DFT results

Compound	Symmetry	Case	Functional	Result
Ru₂Ir	Cmcm, no. 63	Mössbauer signal from 193Ir nuclei	r2SCAN	quadrupole splitting (Ir) -0.19 mm/s
LaIrCN	P4/nmm, no. 129	Mössbauer signal from 193Ir nuclei	r2SCAN	quadrupole splitting (Ir) 2.00 mm/s; field gradient Vzz (Ir) 12.9 ×10²¹ V/m²; field gradient's asymmetry (Ir) 0.00
La₃Au₂Ga₄	C2/m, no. 12	Mössbauer signal from 197Au nuclei	r2SCAN	quadrupole splitting (Au) 4.89 mm/s; field gradient Vzz (Au) 46.0 ×10²¹ V/m²; field gradient's asymmetry (Au) 0.11
Sc₄RhIr₂Ga	R3̄m, no. 166	Mössbauer signal from 193Ir nuclei	r2SCAN	quadrupole splitting (Ir) -0.24 mm/s; field gradient Vzz (Ir) -1.54 ×10²¹ V/m²; field gradient's asymmetry (Ir) 0.00
TaNiRuIr	Pmmm, no. 47	Mössbauer signal from 193Ir nuclei	r2SCAN	quadrupole splitting (Ir) 2.04 mm/s; field gradient Vzz (Ir) 12.9 ×10²¹ V/m²; field gradient's asymmetry (Ir) 0.41
Zr4AuC2	Cmcm	197Au Mössbauer spectrum	r2SCAN	quadrupole splitting (Au) 3.33 mm/s; field gradient Vzz (Au) 28.0 ×10²¹ V/m²; field gradient's asymmetry (Au) 0.87
VCoIr2	P4/mmm	193Ir Mössbauer spectrum	r2SCAN	quadrupole splitting (Ir) 1.83 mm/s; field gradient Vzz (Ir) 11.8 ×10²¹ V/m²; field gradient's asymmetry (Ir) 0.18
W₃Ir₂N	P4₁32, no. 213	Mössbauer signal from 193Ir nuclei	r2SCAN	quadrupole splitting (Ir) 0.56 mm/s; field gradient Vzz (Ir) 3.64 ×10²¹ V/m²; field gradient's asymmetry (Ir) 0.00
Mg4RhIrSn2	P-6m2	193Ir Mössbauer spectrum	r2SCAN	quadrupole splitting (Ir) -0.77 mm/s; field gradient Vzz (Ir) -4.96 ×10²¹ V/m²; field gradient's asymmetry (Ir) 0.00
Sr₂AuGe	P2₁/m, no. 11	Mössbauer signal from 197Au nuclei	r2SCAN	quadrupole splitting (Au) 4.82 mm/s; field gradient Vzz (Au) 41.5 ×10²¹ V/m²; field gradient's asymmetry (Au) 0.77
Cu₄AuAl	C2/m, no. 12	Mössbauer signal from 197Au nuclei	r2SCAN	quadrupole splitting (Au) 0.59 mm/s; field gradient Vzz (Au) 5.19 ×10²¹ V/m²; field gradient's asymmetry (Au) 0.64
Sc₄AuZnGa₂	R3̄m, no. 166	Mössbauer signal from 197Au nuclei	r2SCAN	quadrupole splitting (Au) 0.41 mm/s; field gradient Vzz (Au) 3.90 ×10²¹ V/m²; field gradient's asymmetry (Au) 0.00
Ti₃CoIr₂GaAl₂	Amm2, no. 38	Mössbauer signal from 193Ir nuclei	r2SCAN	quadrupole splitting (Ir) 3.36 mm/s; field gradient Vzz (Ir) 21.7 ×10²¹ V/m²; field gradient's asymmetry (Ir) 0.19
Ti₃NiIr₂InAl₂	Amm2, no. 38	Mössbauer signal from 193Ir nuclei	r2SCAN	quadrupole splitting (Ir) 4.18 mm/s; field gradient Vzz (Ir) 25.8 ×10²¹ V/m²; field gradient's asymmetry (Ir) 0.56
HfIrPt	Cmcm, no. 63	Mössbauer signal from 193Ir nuclei	r2SCAN	quadrupole splitting (Ir) -2.14 mm/s; field gradient Vzz (Ir) -13.7 ×10²¹ V/m²; field gradient's asymmetry (Ir) 0.23
RhAu6Zn12	R-3m	197Au Mössbauer spectrum	r2SCAN	quadrupole splitting (Au) -2.51 mm/s; field gradient Vzz (Au) -22.5 ×10²¹ V/m²; field gradient's asymmetry (Au) 0.58
Hf₅Ru₄Au	P4/mmm, no. 123	Mössbauer signal from 197Au nuclei	r2SCAN	quadrupole splitting (Au) 0.29 mm/s; field gradient Vzz (Au) 2.72 ×10²¹ V/m²; field gradient's asymmetry (Au) 0.00
IrPd2Zn5	I4/mmm	193Ir Mössbauer spectrum	r2SCAN	quadrupole splitting (Ir) -1.48 mm/s; field gradient Vzz (Ir) -9.60 ×10²¹ V/m²; field gradient's asymmetry (Ir) 0.00
Cs₆Au₂I₃Br	C2/m, no. 12	Mössbauer signal from 197Au nuclei	r2SCAN+rVV10	quadrupole splitting (Au) -0.13 mm/s; field gradient Vzz (Au) -1.26 ×10²¹ V/m²; field gradient's asymmetry (Au) 0.00
Y₄Ni₃Ir	Pmm2, no. 25	Mössbauer signal from 193Ir nuclei	r2SCAN	quadrupole splitting (Ir) 2.49 mm/s; field gradient Vzz (Ir) 16.1 ×10²¹ V/m²; field gradient's asymmetry (Ir) 0.13
Ba₈RhAu₂In	P2/m, no. 10	Mössbauer signal from 197Au nuclei	r2SCAN	quadrupole splitting (Au) -0.55 mm/s; field gradient Vzz (Au) -5.17 ×10²¹ V/m²; field gradient's asymmetry (Au) 0.05
ScCoIr₂B₂	Cmmm, no. 65	Mössbauer signal from 193Ir nuclei	r2SCAN	quadrupole splitting (Ir) 3.03 mm/s; field gradient Vzz (Ir) 18.2 ×10²¹ V/m²; field gradient's asymmetry (Ir) 0.71
Sr₂Ir₂AlSi	P4mm, no. 99	Mössbauer signal from 193Ir nuclei	r2SCAN	quadrupole splitting (Ir) 2.06 mm/s; field gradient Vzz (Ir) 13.3 ×10²¹ V/m²; field gradient's asymmetry (Ir) 0.24
Y₅Co₂Ir	I4/mcm, no. 140	Mössbauer signal from 193Ir nuclei	r2SCAN	quadrupole splitting (Ir) -3.00 mm/s; field gradient Vzz (Ir) -19.2 ×10²¹ V/m²; field gradient's asymmetry (Ir) 0.28